DFT results

Task: estimate the r²SCAN+rVV10 result for amorphous Ag23Sb23Se27Te27 (remark: a learned potential made the glass).
Answer: harmonic cV at 100 K 0.189 J g⁻¹ K⁻¹, harmonic cV at 150 K 0.209 J g⁻¹ K⁻¹, harmonic cV at 200 K 0.218 J g⁻¹ K⁻¹, harmonic cV at 250 K 0.222 J g⁻¹ K⁻¹, harmonic cV at room temperature 0.224 J g⁻¹ K⁻¹ and harmonic cV at 400 K 0.227 J g⁻¹ K⁻¹